1. MnFe6Co2 [C2/m]: r²SCAN maximum atomic magnetic moment μ_max 3.30 Bohr magnetons, saturation magnetisation μ_0M_s 2.54 T, abs(P(EF)) 58 %, magnetic energy difference ΔE = E_other − EFM (lowest-energy other order) 54 meV per magnetic atom